First-principles data

* MgZn5STe3Se2 [Pm]: hybrid DFT (HSE06) atomic volume 26.0 Å3/atom
* Ca2RuBiO6 [C2/m]: DFT (r2SCAN) atomic volume 13.5 Å3/atom
* PbHg2S2Se [C2]: r2SCAN+rVV10 atomic volume 26.0 Å3/atom
* PtCuAl2 [Cmme]: N12 atomic volume 13.7 Å3/atom
* Y2FeMoCSi2 [Cm]: DFT (r2SCAN) atomic volume 16.5 Å3/atom
* TiAlN2 [Pmmn]: MACE-MPA-0 (machine-learned potential) atomic volume 10.6 Å3/atom
* In3AlP3As [Amm2]: PET-OMat-S (machine-learned potential) atomic volume 25.6 Å3/atom
* MoRh2Al5 [Cm]: PET-OMAD-S (machine-learned potential) atomic volume 14.4 Å3/atom
* Al3B5Sb5As3 [P3m1]: DFT (PBEsol) atomic volume 19.7 Å3/atom
* ScCuPb [P-62m], (10-10)-plane biaxial strain: +0.8%: DFT (PBEsol) atomic volume 19.6 Å3/atom
* Fe6B3N2 [R-3m], at 6 GPa: DFT (r2SCAN) (remark: doubtful) atomic volume 10.1 Å3/atom
* V2Au [C2/m], -0.5% biaxial strain in the (100) plane: DFT (PBEsol) atomic volume 14.2 Å3/atom